rev-vdW-DF2 gives CCHCHCC on Al/Ni-terminated NiAl(110) with 8.5 preadsorbed O atoms/nm² (supercell area of 0.94 nm²) (remark: the layer rearranges into a higher form than its reference, and a lower one may exist) a minimum adsorbate–surface C–Ni distance of 1.86 Å, a minimum adsorbate–surface C–Al distance of 2.12 Å, a longest C-C bond length in the adsorbate of 1.41 Å and a maximum C–H bond distance in the adsorbate of 1.10 Å. r2SCAN on HSE06 geometries gives the point defect H_i in alpha-quartz germanium dioxide (charge 0, spin 1/2, about C1 symmetry, nucleus: O with 2 Ge at 1.74 to 1.76 Å, 3.17 Å from the atom with the most spin) (remark: this charge is never the stable one; in a test radical the isotropic part was over 25% off the all-electron value) a ¹⁷O hyperfine coupling (Axx + Ayy + Azz)/3 of -23.7 MHz and an anisotropic part b of the ¹⁷O hyperfine interaction (A∥ = a_iso + 2b) of -1.07 MHz. r2SCAN+rVV10 gives the reaction Br* + H* → HBr(g) (recombinative desorption) at two neighbouring rebonded atoms at a step's foot (Si-Br and Ge-H) on stepped Si(001)-(2×1) with rebonded SB steps, Cl-terminated except at the reaction site (4.73 nm² supercell) a change in zero-point energy on reaction to the separated products of -0.08 eV. B2GP-PLYP-D3(BJ)//ωB97X-D3(BJ) predicts that gaseous InMe2(SiMe3) (name: dimethyl(trimethylsilyl)indium) (remark: not checked against measurements) has a first vertical ionization energy of 7.99 eV, an adiabatic IP of 7.16 eV, an adiabatic electron affinity of 0.42 eV and a VDE (anion) of 1.07 eV.